V$_2$MoFe [Fm$\bar{3}$m, No. 225] by vdW-DF2 => average DOS within approximately ±0.4 eV of the Fermi level 0.846 states/eV per atom
hcp Al [P6$_3$/mmc, No. 194], substitutional zinc dopant, 1 of 48 replaced by LDA => average DOS within approximately ±0.4 eV of the Fermi level 0.430 states/eV per atom
Y$_2$Pd$_4$GaSn$_3$ [P$\bar{4}$m2, No. 115] by HSE06 => average DOS within approximately ±0.4 eV of the Fermi level 0.408 states/eV per atom
Cu$_2$GeSTe$_2$ [Cm, No. 8], neutral copper on the germanium site, 30 atoms/cell by BEEF-vdW => average DOS within approximately ±0.4 eV of the Fermi level 0.453 states/eV per atom